## D019 WCo3, dilute Ag impurity
DFT (r2SCAN) results
heat of solution of Ag on W's site: 2.51 eV
heat of solution of Ag on W's site at saturation: 2.51 eV
change of volume by one atom of Ag on W's site: 4.7 Å³